1. Pd₇Pt₂ [P6̄2m], (101̄0) face, film 6.6 angstroms in thickness: DFT-r2SCAN vacuum work function 5.46 eV
2. CuRuNb [I4mm], (110) face, film 11.4 angstroms in thickness: DFT-HSE06 vacuum work function 4.57 eV
3. Heusler AlNi₂V, (110) face, film 10.1 angstroms in thickness: mBEEF vacuum work function 4.68 eV
4. TaZrCrC₃ [Imm2], (010) face, film 8.9 angstroms in thickness: DFT-PBEsol vacuum work function 3.92 eV
5. InBa₂Te₄ [P2₁/m], (100) face, film 7.8 angstroms in thickness: r2SCAN+SOC (remark: doubtful) vacuum work function 4.56 eV
6. Ca3In3Sn2 [Cmcm], (110) surface, 8.7 Å film: DFT-HSE06 vacuum work function 3.89 eV
7. ZnCuScMg [F4̄3m], (110) face, film 9.0 angstroms in thickness: DFT-PBEsol vacuum work function 3.76 eV
8. CaMgBi, (100) film, about 9 Å thick (on the ordered crystal's own axes): DFT-r2SCAN vacuum work function 3.67 eV
9. MoZr₂Mg [P4/mmm], (110) face, film 7.2 angstroms in thickness: DFT (LDA) vacuum work function 4.42 eV
10. SnFeRuZr [F4̄3m], (110) face, film 6.7 angstroms in thickness: r2SCAN+rVV10 vacuum work function 4.27 eV
11. ordered Zr₀.₅Ti₀.₅Pd, (110) surface slab, ~13 Å thick, indexed on the ordered crystal's axes, outermost Pd replaced by Zn: DFT-PBEsol vacuum work function 4.06 eV
12. Sn₂CuAuPd, (112̄0) surface slab, ~9 Å thick, indexed on the ordered crystal's axes, outermost Sn replaced by In: DFT-HSE06 vacuum work function 4.50 eV